According to binary-encounter-Bethe (BEB) theory on G0W0 levels//ωB97X-D3(BJ), gaseous Et2S2 (name: diethyl disulfide) (remark: not checked against measurements) has a σ_ion (total, electron impact, 10 eV) of 0.421 Å², a σ_ion (total, electron impact, 12 eV) of 1.34 Å², a σ_ion (total, electron impact, 15 eV) of 3.64 Å², a σ_ion (total, electron impact, 20 eV) of 8.32 Å², a σ_ion (total, electron impact, 30 eV) of 14.8 Å² and a σ_ion (total, electron impact, 50 eV) of 19.5 Å². At the binary-encounter-Bethe (BEB) theory on G0W0 levels//ωB97X-D3(BJ) level, gaseous MoF3 (name: molybdenum trifluoride) (remark: not checked against measurements) shows a σ_ion (total, electron impact, 10 eV) of 0.00708 Å², a σ_ion (total, electron impact, 12 eV) of 0.262 Å², a σ_ion (total, electron impact, 15 eV) of 0.642 Å², a σ_ion (total, electron impact, 20 eV) of 2.10 Å², a σ_ion (total, electron impact, 30 eV) of 4.54 Å² and a σ_ion (total, electron impact, 50 eV) of 6.93 Å². According to binary-encounter-Bethe (BEB) theory on Hartree-Fock orbitals with an ωB97M-V threshold, gaseous FeCpCl (name: chloro(cyclopentadienyl)iron) (remark: not checked against measurements) has a σ_ion (total, electron impact, 10 eV) of 0.226 Å². At the binary-encounter-Bethe (BEB) theory on G0W0 levels//ωB97X-D3(BJ) level, gaseous SiCl3(NMe2) (name: trichloro(dimethylamino)silane) (remark: not checked against measurements) shows a σ_ion (total, electron impact, 10 eV) of 0.0571 Å², a σ_ion (total, electron impact, 12 eV) of 0.350 Å², a σ_ion (total, electron impact, 15 eV) of 2.44 Å², a σ_ion (total, electron impact, 20 eV) of 7.34 Å², a σ_ion (total, electron impact, 30 eV) of 14.3 Å² and a σ_ion (total, electron impact, 50 eV) of 19.8 Å². At the binary-encounter-Bethe (BEB) theory on G0W0 levels//ωB97X-D3(BJ) level, gaseous SiMe3(dmae) (name: (2-dimethylaminoethoxy)trimethylsilane) (remark: not checked against measurements) shows a σ_ion (total, electron impact, 10 eV) of 0.208 Å², a σ_ion (total, electron impact, 12 eV) of 1.02 Å², a σ_ion (total, electron impact, 15 eV) of 3.60 Å², a σ_ion (total, electron impact, 20 eV) of 10.1 Å², a σ_ion (total, electron impact, 30 eV) of 19.6 Å² and a σ_ion (total, electron impact, 50 eV) of 27.3 Å². According to binary-encounter-Bethe (BEB) theory on Hartree-Fock orbitals with an ωB97M-V threshold, gaseous Co(OAc)2 (name: bis(acetato)cobalt) (remark: not checked against measurements; its ionization threshold is unsure; Hartree-Fock's electronic state differs from DFT's, so it's rougher) has a σ_ion (total, electron impact, 10 eV) of 0.00551 Å², a σ_ion (total, electron impact, 12 eV) of 0.0496 Å², a σ_ion (total, electron impact, 15 eV) of 0.702 Å² and a σ_ion (total, electron impact, 20 eV) of 3.26 Å². According to binary-encounter-Bethe (BEB) theory on G0W0 levels//ωB97X-D3(BJ), gaseous PFCl (name: chlorofluorophosphorus) (remark: not checked against measurements) has a σ_ion (total, electron impact, 10 eV) of 0.0875 Å², a σ_ion (total, electron impact, 12 eV) of 0.275 Å², a σ_ion (total, electron impact, 15 eV) of 1.05 Å², a σ_ion (total, electron impact, 20 eV) of 2.64 Å², a σ_ion (total, electron impact, 30 eV) of 5.05 Å² and a σ_ion (total, electron impact, 50 eV) of 7.08 Å². According to binary-encounter-Bethe (BEB) theory on G0W0 levels//ωB97X-D3(BJ), gaseous OsOCl3 (name: trichlorooxoosmium) (remark: not checked against measurements) has a σ_ion (total, electron impact, 10 eV) of 0.0640 Å², a σ_ion (total, electron impact, 12 eV) of 0.431 Å², a σ_ion (total, electron impact, 15 eV) of 2.18 Å², a σ_ion (total, electron impact, 20 eV) of 6.14 Å², a σ_ion (total, electron impact, 30 eV) of 11.4 Å² and a σ_ion (total, electron impact, 50 eV) of 15.8 Å². At the binary-encounter-Bethe (BEB) theory on G0W0 levels//ωB97X-D3(BJ) level, gaseous Ti(SiH3)(NMe2)3 (name: tris(dimethylamido)(silyl)titanium) (remark: not checked against measurements) shows a σ_ion (total, electron impact, 10 eV) of 1.12 Å², a σ_ion (total, electron impact, 12 eV) of 2.88 Å², a σ_ion (total, electron impact, 15 eV) of 6.72 Å², a σ_ion (total, electron impact, 20 eV) of 14.7 Å², a σ_ion (total, electron impact, 30 eV) of 25.8 Å² and a σ_ion (total, electron impact, 50 eV) of 34.1 Å². At the binary-encounter-Bethe (BEB) theory on G0W0 levels//ωB97X-D3(BJ) level, gaseous GeCl2(OH2) (name: aquadichlorogermanium) (remark: not checked against measurements) shows a σ_ion (total, electron impact, 10 eV) of 0.00208 Å², a σ_ion (total, electron impact, 12 eV) of 0.512 Å², a σ_ion (total, electron impact, 15 eV) of 2.42 Å², a σ_ion (total, electron impact, 20 eV) of 5.52 Å², a σ_ion (total, electron impact, 30 eV) of 9.65 Å² and a σ_ion (total, electron impact, 50 eV) of 12.7 Å². According to binary-encounter-Bethe (BEB) theory on G0W0 levels//ωB97X-D3(BJ), gaseous Se(SH) (name: (sulfanyl)selenium) (remark: not checked against measurements) has a σ_ion (total, electron impact, 10 eV) of 0.233 Å², a σ_ion (total, electron impact, 12 eV) of 0.969 Å², a σ_ion (total, electron impact, 15 eV) of 2.42 Å², a σ_ion (total, electron impact, 20 eV) of 4.60 Å², a σ_ion (total, electron impact, 30 eV) of 7.22 Å² and a σ_ion (total, electron impact, 50 eV) of 8.77 Å². At the binary-encounter-Bethe (BEB) theory on G0W0 levels//ωB97X-D3(BJ) level, gaseous YI3 (name: yttrium triiodide) (remark: not checked against measurements) shows a σ_ion (total, electron impact, 10 eV) of 0.0541 Å², a σ_ion (total, electron impact, 12 eV) of 2.69 Å², a σ_ion (total, electron impact, 15 eV) of 7.28 Å², a σ_ion (total, electron impact, 20 eV) of 12.6 Å², a σ_ion (total, electron impact, 30 eV) of 18.4 Å² and a σ_ion (total, electron impact, 50 eV) of 21.2 Å². At the binary-encounter-Bethe (BEB) theory on G0W0 levels//ωB97X-D3(BJ) level, gaseous GeHMe (name: hydrido(methyl)germanium) (remark: not checked against measurements) shows a σ_ion (total, electron impact, 10 eV) of 0.302 Å², a σ_ion (total, electron impact, 12 eV) of 0.953 Å², a σ_ion (total, electron impact, 15 eV) of 2.06 Å², a σ_ion (total, electron impact, 20 eV) of 4.03 Å², a σ_ion (total, electron impact, 30 eV) of 6.43 Å² and a σ_ion (total, electron impact, 50 eV) of 7.86 Å². According to binary-encounter-Bethe (BEB) theory on G0W0 levels//ωB97X-D3(BJ), gaseous SiCpH3 (name: (cyclopentadienyl)silane) (remark: not checked against measurements) has a σ_ion (total, electron impact, 10 eV) of 0.269 Å², a σ_ion (total, electron impact, 12 eV) of 0.918 Å², a σ_ion (total, electron impact, 15 eV) of 2.90 Å², a σ_ion (total, electron impact, 20 eV) of 6.67 Å², a σ_ion (total, electron impact, 30 eV) of 12.1 Å² and a σ_ion (total, electron impact, 50 eV) of 16.1 Å². At the binary-encounter-Bethe (BEB) theory on G0W0 levels//ωB97X-D3(BJ) level, gaseous Pt(CO)3(py) (name: tricarbonyl(pyridine)platinum) (remark: not checked against measurements) shows a σ_ion (total, electron impact, 10 eV) of 0.775 Å², a σ_ion (total, electron impact, 12 eV) of 2.33 Å², a σ_ion (total, electron impact, 15 eV) of 4.93 Å², a σ_ion (total, electron impact, 20 eV) of 10.7 Å², a σ_ion (total, electron impact, 30 eV) of 19.7 Å² and a σ_ion (total, electron impact, 50 eV) of 27.5 Å². According to binary-encounter-Bethe (BEB) theory on G0W0 levels//ωB97X-D3(BJ), gaseous BH2(NEtMe) (name: (ethylmethylamino)borane) (remark: not checked against measurements) has a σ_ion (total, electron impact, 10 eV) of 0.0235 Å², a σ_ion (total, electron impact, 12 eV) of 0.301 Å², a σ_ion (total, electron impact, 15 eV) of 1.47 Å², a σ_ion (total, electron impact, 20 eV) of 4.55 Å², a σ_ion (total, electron impact, 30 eV) of 9.17 Å² and a σ_ion (total, electron impact, 50 eV) of 12.9 Å². According to binary-encounter-Bethe (BEB) theory on G0W0 levels//ωB97X-D3(BJ), gaseous IrH(CO)2 (name: dicarbonylhydridoiridium) (remark: not checked against measurements) has a σ_ion (total, electron impact, 10 eV) of 0.526 Å², a σ_ion (total, electron impact, 12 eV) of 1.50 Å², a σ_ion (total, electron impact, 15 eV) of 2.95 Å², a σ_ion (total, electron impact, 20 eV) of 5.64 Å², a σ_ion (total, electron impact, 30 eV) of 9.64 Å² and a σ_ion (total, electron impact, 50 eV) of 12.9 Å². At the binary-encounter-Bethe (BEB) theory on G0W0 levels//ωB97X-D3(BJ) level, gaseous In(NHMe) (name: (methylamido)indium) (remark: not checked against measurements) shows a σ_ion (total, electron impact, 10 eV) of 0.677 Å², a σ_ion (total, electron impact, 12 eV) of 1.45 Å², a σ_ion (total, electron impact, 15 eV) of 2.74 Å², a σ_ion (total, electron impact, 20 eV) of 4.95 Å², a σ_ion (total, electron impact, 30 eV) of 7.92 Å² and a σ_ion (total, electron impact, 50 eV) of 10.4 Å². At the binary-encounter-Bethe (BEB) theory on G0W0 levels//ωB97X-D3(BJ) level, gaseous MoMeF2 (name: difluoro(methyl)molybdenum) (remark: not checked against measurements) shows a σ_ion (total, electron impact, 10 eV) of 0.135 Å², a σ_ion (total, electron impact, 12 eV) of 0.550 Å², a σ_ion (total, electron impact, 15 eV) of 1.36 Å², a σ_ion (total, electron impact, 20 eV) of 3.58 Å², a σ_ion (total, electron impact, 30 eV) of 6.78 Å² and a σ_ion (total, electron impact, 50 eV) of 9.61 Å². At the binary-encounter-Bethe (BEB) theory on G0W0 levels//ωB97X-D3(BJ) level, gaseous S2 (name: disulfur) (remark: not checked against measurements) shows a σ_ion (total, electron impact, 10 eV) of 0.0783 Å², a σ_ion (total, electron impact, 12 eV) of 0.475 Å², a σ_ion (total, electron impact, 15 eV) of 1.59 Å², a σ_ion (total, electron impact, 20 eV) of 3.42 Å², a σ_ion (total, electron impact, 30 eV) of 5.76 Å² and a σ_ion (total, electron impact, 50 eV) of 7.28 Å². According to binary-encounter-Bethe (BEB) theory on Hartree-Fock orbitals with an ωB97M-V threshold, gaseous SeCl(NiPr2) (name: chloro(diisopropylamido)selenium) (remark: not checked against measurements) has a σ_ion (total, electron impact, 10 eV) of 0.380 Å², a σ_ion (total, electron impact, 12 eV) of 1.10 Å², a σ_ion (total, electron impact, 15 eV) of 3.17 Å², a σ_ion (total, electron impact, 20 eV) of 8.55 Å², a σ_ion (total, electron impact, 30 eV) of 16.5 Å² and a σ_ion (total, electron impact, 50 eV) of 23.1 Å². According to binary-encounter-Bethe (BEB) theory on G0W0 levels//ωB97X-D3(BJ), gaseous Ph (name: phenyl radical) (remark: not checked against measurements) has a σ_ion (total, electron impact, 10 eV) of 0.178 Å², a σ_ion (total, electron impact, 12 eV) of 0.942 Å², a σ_ion (total, electron impact, 15 eV) of 2.37 Å², a σ_ion (total, electron impact, 20 eV) of 5.26 Å², a σ_ion (total, electron impact, 30 eV) of 9.59 Å² and a σ_ion (total, electron impact, 50 eV) of 13.1 Å². According to binary-encounter-Bethe (BEB) theory on G0W0 levels//ωB97X-D3(BJ), gaseous CCl (name: chloromethylidyne radical) (remark: not checked against measurements) has a σ_ion (total, electron impact, 10 eV) of 0.0572 Å², a σ_ion (total, electron impact, 12 eV) of 0.211 Å², a σ_ion (total, electron impact, 15 eV) of 0.654 Å², a σ_ion (total, electron impact, 20 eV) of 1.84 Å², a σ_ion (total, electron impact, 30 eV) of 3.53 Å² and a σ_ion (total, electron impact, 50 eV) of 4.91 Å². According to binary-encounter-Bethe (BEB) theory on G0W0 levels//ωB97X-D3(BJ), gaseous PHMe (name: hydrido(methyl)phosphorus) (remark: not checked against measurements) has a σ_ion (total, electron impact, 10 eV) of 0.124 Å², a σ_ion (total, electron impact, 12 eV) of 0.603 Å², a σ_ion (total, electron impact, 15 eV) of 1.55 Å², a σ_ion (total, electron impact, 20 eV) of 3.39 Å², a σ_ion (total, electron impact, 30 eV) of 5.83 Å² and a σ_ion (total, electron impact, 50 eV) of 7.44 Å².